{"formula": "Al3Ti on amorphous SiO2", "xc": "r2SCAN", "remark": "a learned potential made the glass", "metal gate effective work function [eV]": 3.87, "metal work function after separation from the dielectric [eV]": 4.08, "unrelaxed Wad [J/m²]": 0.797}
{"formula": "Sb3Ta deposited on amorphous HfO2", "xc": "r2SCAN", "remark": "a learned potential made the glass; this method failed a lab check: effective work function on HfO₂", "metal gate effective work function [eV]": 4.55}